DFT results

crystal & symmetry & theory & result \\
\hline
Mn$_3$Na$_4$S$_8$Ta & #166 & DFT-r2SCAN & local magnetic moment on Ta 0.07 Bohr magnetons \\
Li$_2$O$_7$Ru$_2$Sr & #139 & DFT-r2SCAN & calculated bandgap energy 0.7 eV \\
CMo$_2$ & #166 & DFT-r2SCAN & CIELAB lightness L* 74; a* (CIELAB colour) 4; color parameter b* -3; chroma (C*$_{ab}$) 5 \\
CaCuGe$_2$SiSr & #69 & DFT-r2SCAN & ⟨q$_{Bader}$⟩(Sr) 1.38 e; ⟨q$_{Bader}$⟩(Ca) 1.41 e; ⟨q$_{Bader}$⟩(Cu) -0.43 e; ⟨q$_{Bader}$⟩(Ge) -0.87 e; ⟨q$_{Bader}$⟩(Si) -0.63 e \\
Al$_2$GaHf$_3$NiRu$_2$ & #38 & DFT-r2SCAN & λ$_{dip}$ (reflectance) 530 nm; reflectance at the dip 49 % \\
NiRu$_4$Ti$_5$ & #123 & DFT-r2SCAN & mean Ti Bader volume 9.3 Å³; mean Ni Bader volume 16.5 Å³; mean Ru Bader volume 19.8 Å³ \\
AgMgScZr & #99 & DFT-r2SCAN & interband ε$_2$ at 0.5 eV 56; interband ε$_2$ at 0.75 eV 40; interband ε$_2$ at 1 eV 38; interband ε$_2$ at 1.25 eV 40; interband ε$_2$ at 1.5 eV 31; interband ε$_2$ at 2 eV 19 \\
WNi2Ru & P4/mmm & DFT-r2SCAN & number of 5d electrons per tungsten atom in filled states 4.9; centre of gravity of the occupied W 5d states with respect to the Fermi energy -3.96 eV; number of 3d electrons per nickel atom in filled states 8.8; centre of gravity of the occupied Ni 3d states with respect to the Fermi energy -2.47 eV; number of 4d electrons per ruthenium atom in filled states 7.4; centre of gravity of the occupied Ru 4d states with respect to the Fermi energy -3.50 eV \\